{"formula": "VAg₃", "sg": "Pm3̄m", "xc": "MS1", "electronic DOS in a window of about ±0.2 eV centered on the Fermi energy [states/eV per atom]": 0.502, "average Fermi velocity [10⁵ m/s]": 4.792, "DOS spin polarization near EF [%]": 14.62, "maximum local spin moment [Bohr magnetons]": 2.568}
{"formula": "Ti₄V", "sg": "I4/m", "xc": "r2SCAN+rVV10", "electronic DOS in a window of about ±0.2 eV centered on the Fermi energy [states/eV per atom]": 1.864}
{"formula": "YZrAs₂", "sg": "R3̄m", "xc": "PBEsol", "electronic DOS in a window of about ±0.2 eV centered on the Fermi energy [states/eV per atom]": 0.421, "average Fermi velocity [10⁵ m/s]": 5.850, "G_VRH [GPa]": 62.14, "VRH-averaged elastic modulus E [GPa]": 155.7, "single-crystal elastic constant C11 [GPa]": 183.3, "single-crystal elastic constant C12 [GPa]": 51.90}
{"formula": "Ba₂MgAu", "sg": "P4/mmm", "xc": "r2SCAN", "electronic DOS in a window of about ±0.2 eV centered on the Fermi energy [states/eV per atom]": 0.983, "average Fermi velocity [10⁵ m/s]": 4.087, "direction-averaged ωp [eV]": 4.114, "ħω_p,ab [eV]": 4.200, "intraband plasma energy for polarisation parallel to the c axis [eV]": 3.937, "direction-averaged ρλ [10⁻¹⁶ Ω m²]": 14.69}
{"formula": "NiPtAl₂", "sg": "P4/mmm", "xc": "WC", "electronic DOS in a window of about ±0.2 eV centered on the Fermi energy [states/eV per atom]": 0.417, "average Fermi velocity [10⁵ m/s]": 6.628}
{"formula": "ZrVSi", "sg": "P4/nmm", "xc": "HSE12", "electronic DOS in a window of about ±0.2 eV centered on the Fermi energy [states/eV per atom]": 0.313}
{"formula": "TaPt", "sg": "R-3m", "xc": "rMS-RPBEl", "electronic DOS in a window of about ±0.2 eV centered on the Fermi energy [states/eV per atom]": 0.695, "average Fermi velocity [10⁵ m/s]": 5.912, "energy difference ΔE with respect to the P4/mmm phase [meV/atom]": 329.2}
{"formula": "Ti₃Ag", "sg": "Pm3̄n", "xc": "WC", "electronic DOS in a window of about ±0.2 eV centered on the Fermi energy [states/eV per atom]": 1.249}
{"formula": "NbMoCu₆", "sg": "P4/mmm", "case": "at the lattice parameters of NbMoAl₆", "xc": "HSE06", "electronic DOS in a window of about ±0.2 eV centered on the Fermi energy [states/eV per atom]": 0.328, "DOS spin polarization near EF [%]": -11.71, "maximum local spin moment [Bohr magnetons]": 2.648}
{"formula": "Ti₂TaBi", "sg": "P4/mmm", "xc": "PBEsol", "electronic DOS in a window of about ±0.2 eV centered on the Fermi energy [states/eV per atom]": 0.768, "average Fermi velocity [10⁵ m/s]": 3.326, "G_VRH [GPa]": 68.43, "VRH-averaged elastic modulus E [GPa]": 175.1, "single-crystal elastic constant C11 [GPa]": 212.6, "single-crystal elastic constant C12 [GPa]": 105.8}
{"formula": "Ru₅Ge", "sg": "P2/m", "case": "uniaxially strained by +1% along [010]", "xc": "HISS", "electronic DOS in a window of about ±0.2 eV centered on the Fermi energy [states/eV per atom]": 0.657, "energy relative to the unstrained structure [meV/atom]": 1.015, "uniaxial stress σ (positive in tension) [GPa]": 2.663}
{"formula": "Hf₂Zr₂Al₃", "sg": "P6/mmm", "xc": "HSE06", "electronic DOS in a window of about ±0.2 eV centered on the Fermi energy [states/eV per atom]": 0.344, "G_VRH [GPa]": 92.65, "VRH-averaged elastic modulus E [GPa]": 218.9, "single-crystal elastic constant C11 [GPa]": 251.2, "single-crystal elastic constant C12 [GPa]": 44.61, "single-crystal elastic constant C13 [GPa]": 56.01}
{"formula": "Nb₂C", "sg": "P4₂/mnm", "xc": "LDA", "electronic DOS in a window of about ±0.2 eV centered on the Fermi energy [states/eV per atom]": 0.513}
{"formula": "Sr₂AuSb", "sg": "R3̄m", "case": "at the lattice parameters of Sr₂AuAs", "xc": "TPSS", "electronic DOS in a window of about ±0.2 eV centered on the Fermi energy [states/eV per atom]": 0.325, "average Fermi velocity [10⁵ m/s]": 2.114}
{"formula": "Mo₂Si₃C₅", "sg": "R3m", "xc": "PBEsol", "electronic DOS in a window of about ±0.2 eV centered on the Fermi energy [states/eV per atom]": 0.367}
{"formula": "Cu₂GaIn₃", "sg": "P4̄m2", "xc": "WC", "electronic DOS in a window of about ±0.2 eV centered on the Fermi energy [states/eV per atom]": 0.334}